r2SCAN meta-GGA predicts that a free-standing (111) nanofilm (thickness 0.24 nm) of silver (Fm-3m, No. 225) (number of atomic layers N = 1) (remark: not checked against measurements) has an excess energy over the bulk crystal (0 K) of 0.695 eV/atom and an excess energy per nominal surface area (0 K) of 0.76 J/m².
r2SCAN+rVV10 gives (001)-oriented polar orthorhombic HfO2 (space group Pca2_1) between short-circuited titanium-terminated TiN(111) electrodes (8 cation monolayers, rocksalt TiN epitaxially strained to the ferroelectric, atomically sharp interfaces, monodomain, P referenced to the Fm-3m fluorite phase) (remark: not checked against measurements) an out-of-plane polarization in the film's middle as a share of the bulk's of 101 %.
ωB97M-V//ωB97X-D3(BJ) predicts that the gas-phase ion-pair formation e⁻ + RuCpH(CO) → RuCpH⁻ + CO⁺ + e⁻ (remark: not checked against measurements; a ground state's spin is unsure) has a thermochemical threshold energy at 0 K of 15.63 eV.
r2SCAN ΔSCF on r2SCAN+rVV10 geometries gives an N atom (in C8H27MoN4; bonded to H, 2 C and Mo; donating 2 H bonds to O; one of 3 alike) of reacted Mo(NMe2)4 (turned into C8H27MoN4 (with H3 from the slab, on O)) on O/TiN(111) (1 ML in bulk-continuation N sites, 1/3 of the O present as OH) (surface coverage 1.08 nm⁻²) (remark: its lab check passed, but had no case like this; an idealized termination; other products may be lower) an initial-state part of the N 1s shift (relative to the substrate's own line) of 1.27 eV.
r2SCAN + T-matrix and Boltzmann transport predicts that a tin-for-gallium substitution (SnGa) in gallium arsenide (charge state +1, free-carrier scattering neglected, defect concentration 1 × 10²⁰ cm⁻³) (remark: this method missed its lab check on dopants that give free carriers; the defect's scattering is probably a little low) has a lattice thermal conductivity at 200 K of 51.7 W/(m K), a lattice thermal conductivity at 400 K of 26.0 W/(m K) and a lattice thermal conductivity at 600 K of 17.0 W/(m K).
optB88-vdW//r2SCAN+rVV10 gives the reaction [C6H5N]H* + Hf(NMe2)4 → [C6H5N]Hf(NMe2)3* + HNMe2 (Hf(NMe2)4 = tetrakis(dimethylamido)hafnium) at a full inhibitor layer of aniline (bound by aniline + OH* → C6H6N* + H2O; 3.8 per nm²), less one molecule per cell, on disordered RuO2 on Ru(0001) with an OH density of 3.8 nm⁻² (ruthenium native-oxide model) (1.57 nm² surface unit cell) (remark: not checked against measurements; its electronic state is in doubt; one patch of a glass that a learned potential made) a transition-state energy (relative to the separated reactants) of -0.24 eV, an activation barrier (from the adsorbed state) of 1.04 eV, a reaction energy (from the separated reactants to the adsorbed products) of -1.42 eV and a reaction energy (from the separated reactants to the separated products) of -1.15 eV.
r2SCAN meta-GGA gives an In atom (with a share of the trapped electrons; neighbours O at 2.18, 2.19, 2.28, 2.31 and 2.52 Å; nearest metal In at 2.91 Å; 1.89 Å from the defect) at an O vacancy holding one H (charge -1; as H on metal; the missing O was bonded to 2 In, 1 Ga and 1 Zn; nearest metals In at 1.8 Å, In at 1.9 Å, In at 2.7 Å, In at 3.3 Å and Ga at 3.6 Å) in amorphous phase of In-Ga-Zn-O with 5:1:3 cation stoichiometry (remark: not checked against measurements; a learned potential made the glass; it may ionize in a larger cell; metals trap two of the electrons, and in HSE06 such forms are almost never as stable as charge +1; without the cell's charged background, about 0.2 eV higher per unit of positive charge; with the core hole its sign may differ) an initial-state In 1s binding-energy shift (relative to its element's mean in the defect-free film) of 0.28 eV and an initial-state In 1s binding-energy shift (relative to the same atom without the defect) of 0.49 eV.
r2SCAN+rVV10 predicts that the reaction Ge2H6(g) + H* → GeH3* + GeH4(g) (exchange with a surface group; the molecule's Ge atom gives one of its own H atoms to the leaving group, and takes the surface's) at a surface Ge atom on hydrogen-covered germanium (001) 2×1 surface (surface cell area 2.56 nm²) (remark: not checked against measurements) has an adsorption energy before reaction (negative if bound) of -0.38 eV, a reaction energy (from the separated reactants to the separated products) of -0.28 eV, a reaction energy (from the separated reactants to the adsorbed products, before desorption) of -0.50 eV and a desorption energy of the gaseous product of 0.22 eV.